DFT results

crystal	space group	functional	result
alpha-quartz-type GaAsO4	P3121	DFT-r2SCAN	total magnetic moment per atom 0.00 Bohr magnetons per atom
CuCoLa	P6̄m2	DFT-PBE	ρ_calc 7.21 g/cm³; E_compound − E_competing phases 119 meV/atom; cohesive energy of the solid 4.29 eV atom⁻¹; DOS(EF) 0.83 per eV per atom
Li₂KAs	P6₃/mmc	DFT-HSE06	calculated Eg 1.01 eV
BaCu2S2	P42/m	DFT-r2SCAN	total magnetic moment per atom 0.00 Bohr magnetons per atom